{"formula": "low-density amorphous InGaZnO4 (5.53 g/cm³)", "case": "O atom (bonded to 2 In, 1 Ga and 1 Zn; 2.57 Å from the defect) at an O vacancy holding one H (charge +1; as H on metal; the missing O was bonded to 2 In, 1 Ga and 1 Zn; nearest metals Ga at 1.8 Å, In at 2.2 Å, In at 2.6 Å, Zn at 3.6 Å and Zn at 3.7 Å)", "xc": "r2SCAN meta-GGA", "remark": "not checked against measurements; a learned potential made the glass; includes a lasting rearrangement of the glass; without the cell's charged background, about 0.2 eV higher per unit of positive charge; with the core hole its sign may differ", "initial-state O 1s binding energy relative to the average for oxygen in the defect-free film [eV]": 0.05, "initial-state chemical shift of the O 1s XPS binding energy from the same atom's defect-free value [eV]": 0.07}
{"formula": "methylated a-SiO2 representing SiOCH, with surface densities of 2.8 nm⁻² for Si-CH3 and 1.4 nm⁻² for OH", "case": "1-hexene adsorbed, 1.45 nm² cell", "xc": "transition-state theory on HSE06-D3(BJ)//r2SCAN+rVV10", "remark": "not checked against measurements; one patch of a glass that a learned potential made; the slab may have a lower form", "activation energy for molecular desorption from the Arrhenius equation at 250 °C [eV]": 0.65, "log10(k_des/s⁻¹) for molecular desorption at 150 °C": 9.3, "log10(k_des/s⁻¹) for molecular desorption at 250 °C": 10.8, "log10(k_des/s⁻¹) for molecular desorption at 350 °C": 11.8, "log10(k_des/s⁻¹) for molecular desorption at 450 °C": 12.5}
{"formula": "(001)-oriented polar orthorhombic Hf0.5Zr0.5O2 (space group Pca2_1) between short-circuited (110)-oriented molybdenum electrodes", "case": "8 cation planes thick, ordered alloy, bcc Mo strained to fit the film, abrupt single-domain model, polarization counted from cubic fluorite, with 1/6 O added for each outermost cation at its top interface, polarized away from the top interface", "xc": "PBEsol on r2SCAN+rVV10 geometries", "remark": "the same calculation in HSE06 missed its lab check", "electron SBH at the interface on the tail side of the polarization vector [eV]": 1.22, "Φ_n (P pointing toward the interface) [eV]": 1.29, "φ_Bp at the interface where P points from the electrode into the film [eV]": 2.81, "hole barrier height for polarization directed toward the interface [eV]": 2.74}
{"formula": "monoclinic HfO2", "sg": "P21/c, No. 14", "case": "Y atom occupying a Hf lattice site (Y_Hf), charge +1, spin 1, about C1 symmetry, nucleus: O with 3 Hf at 2.04 to 2.16 Å, 2.7 Å from the atom with the most spin", "xc": "HSE06 hybrid DFT", "remark": "a lower, rearranged state exists", "principal component of A(¹⁷O) with the smallest absolute value [MHz]": 0.04, "¹⁷O HFC principal value A_ii (second largest in magnitude) [MHz]": -0.29, "¹⁷O A-tensor eigenvalue of largest magnitude [MHz]": -19.1, "core correction A_1c to the ¹⁷O Fermi-contact hyperfine coupling [MHz]": 5.37}